diamond cubic Si (Fd-3m), S on Si's site next to interstitial O, charge +2
functional: DFT-r2SCAN
remark: such values missed their lab check; one k-point can split like atoms by about 0.3 eV; the frozen core may make Si's shifts 10 to 20% too large
ΔEB(Si 2p) w.r.t. perfect bulk (initial-state approx., 1 atom, 1.4 Å from defect center): 1.92 eV
initial-state Si 2p core-level binding-energy shift relative to the perfect crystal, averaged over 2 atoms 2.8 Å from the defect center: 1.65 eV
ΔEB(Si 2p) w.r.t. perfect bulk (initial-state approx., 1 atom, 3.0 Å from defect center): 0.88 eV
initial-state Si 2p core-level binding-energy shift relative to the perfect crystal, averaged over 2 atoms 3.3 Å from the defect center: 0.55 eV
ΔEB(Si 2p) w.r.t. perfect bulk (initial-state approx., 1 atom, 3.5 Å from defect center): 1.50 eV
initial-state Si 2p core-level binding-energy shift relative to the perfect crystal, averaged over 2 atoms 3.6 Å from the defect center: 0.69 eV

alpha-quartz silica (P3₂21, no. 154), complex of a fluorine dopant on an oxygen site and a phosphorus dopant on a silicon site, in the q = -2 charge state
functional: DFT-r2SCAN
remark: such values missed their lab check; the frozen core may make Si's shifts 10 to 20% too large
ΔEB(Si 2p) w.r.t. perfect bulk (initial-state approx., 1 atom, 2.6 Å from defect center): -1.91 eV
ΔEB(Si 2p) w.r.t. perfect bulk (initial-state approx., 1 atom, 3.1 Å from defect center): -2.06 eV
ΔEB(Si 2p) w.r.t. perfect bulk (initial-state approx., 1 atom, 4.1 Å from defect center): -1.70 eV

4H-SiC (P63mc), P on C's site next to interstitial C, 4H polytype, charge +1, on the C site with 4 Si at 1.89 Å
functional: DFT-r2SCAN
remark: such values missed their lab check; the frozen core may make Si's shifts 10 to 20% too large
ΔEB(Si 2p) w.r.t. perfect bulk (initial-state approx., 1 atom, 1.9 Å from defect center): 0.61 eV
silicon 2p initial-state core-level shift (CLS) in binding energy with respect to the pristine crystal, for the one atom with the lower value among 2 inequivalent types 2.2 Å from the center of the defect: 0.25 eV
Si 2p BE(defective) − BE(pristine), initial state only, single atom, higher-valued of 2 kinds of site at 2.2 Å from the defect centre: 0.37 eV
ΔEB(Si 2p) w.r.t. perfect bulk (initial-state approx., 1 atom, 2.5 Å from defect center): 0.25 eV
ΔEB(Si 2p) w.r.t. perfect bulk (initial-state approx., 1 atom, 3.1 Å from defect center): 0.78 eV
ΔEB(Si 2p) w.r.t. perfect bulk (initial-state approx., 1 atom, 3.2 Å from defect center): 0.43 eV

β-silicon nitride (P6₃/m, no. 176), complex of a carbon dopant on a nitrogen site and a carbon dopant on a silicon site, charge state +1, at the N site with 3 Si neighbors at 1.73 Å
functional: DFT-r2SCAN
remark: such values missed their lab check; the frozen core may make Si's shifts 10 to 20% too large
initial-state Si 2p core-level binding-energy shift relative to the perfect crystal, averaged over 2 atoms 3.5 Å from the defect center: 0.95 eV